Computed values

A sheet of BiSbTe3 was studied in DFT-PBE, where its valence band maximum below the vacuum level equals 5.19 eV.
A 2D slab of MoTe₂ (in-plane strain: +0.5%, biaxial) was studied in DFT (LDA), where its valence band maximum below the vacuum level equals 5.12 eV.
Within DFT-r2SCAN, a 2D slab of SbInSeTe₂ (remark: doubtful) is found to have a valence band maximum below the vacuum level of 5.07 eV.
Within DFT (LDA), a 2D slab of MoSeTe (uniaxially strained in-plane by +2.4%, normal to a shortest lattice vector) is found to have a valence band maximum below the vacuum level of 5.34 eV.